DFT results

MgCu3Zn2 [P6_3/mmc] by r²SCAN+D4 => volume 13 Å3/atom
Fe2PtNi [I4/mmm] by PET-OMat-S (machine-learned potential) => volume 13 Å3/atom
SrMgZn2Ge2 [P-3m1] by PET-OMat-S (machine-learned potential) => volume 21 Å3/atom
ordered CdSe0.5S0.5 [P3m1] by PET-OMAD-S+D3(BJ) (machine-learned potential) => volume 26 Å3/atom
Zr4ZnCdO [P-1] by HSE12s => volume 19 Å3/atom
TiCoRh [P2/c] by r²SCAN (remark: doubtful: it relaxed to a cell whose proportions differ from the given one's by over 8%) => volume 13 Å3/atom
dihafnium sulfide (Hf2S) [P-3m1] by PET-MAD-S 1.6 (machine-learned potential) => volume 19 Å3/atom
CsRhSe2 [R3m] by GGA-PBEsol => volume 25 Å3/atom